Simulation summary

MgB4O7 (P6122) (gap: HSE06, wavelength: 150, thickness: 500) was studied in r2SCAN+rVV10 with independent particles and HSE06's gap, where absorption reaches 1 per μm (remark: 0.56 eV above the gap), where its E(α = 1 μm⁻¹) equals 9.77 eV.

LiSi3BO8 (P1) (gap: HSE06, wavelength: 589, thickness: 500) was studied in r2SCAN with independent particles and HSE06's gap, where absorption reaches 1 per μm (remark: 0.96 eV above the gap), where its E(α = 1 μm⁻¹) equals 8.70 eV.

Cs2AuI (Fm-3m) (gap: G0W0, wavelength: 589, thickness: 500) was studied in r2SCAN with independent particles and G0W0's gap, where absorption reaches 1 per μm (remark: by direct transitions alone, 0.16 eV above the indirect gap), where its E(α = 1 μm⁻¹) equals 5.08 eV.

Within r2SCAN with independent particles and HSE06's gap, where absorption reaches 1 per μm, BeB2O4 (Pc, #7) (gap: HSE06, wavelength: 589, thickness: 500) (remark: by direct transitions alone, 0.44 eV above the indirect gap) is found to have an E(α = 1 μm⁻¹) of 10.82 eV.

Within r2SCAN+rVV10 with independent particles and HSE06's gap, where absorption reaches 1 per μm, Mg2HfSe4 (Cmmm, #65) (gap: HSE06, wavelength: 589, thickness: 500) is found to have an E(α = 1 μm⁻¹) of 1.85 eV.